First-principles data

LaAgCdAs₂ in P3m1 by r²SCAN → energy of formation -0.84 eV/atom